* rhombohedral Rb3Bi3USe8 in R-3m: r2SCAN+rVV10 electron mass (in the ab plane) 7.4 m_e, electron mass (along c) 19 m_e
* rhombohedral Y8Ga3Te4Se in R-3m: r2SCAN+rVV10 absorption of a small sphere in water (400 to 700 nm) 17 μm²/μm³, absorption of a small sphere in water (700 to 1350 nm) 10 μm²/μm³
* tetragonal HfNiRhZn in I-4m2: DFT (r2SCAN) bulk modulus 183 GPa
* monoclinic BiAl2BO6 in C2/c: DFT (r2SCAN) hole mass (at 8° from the normal to the ab plane) 1.6 m_e, hole mass (along b) 1.9 m_e, hole mass (at 8° from a) 8.1 m_e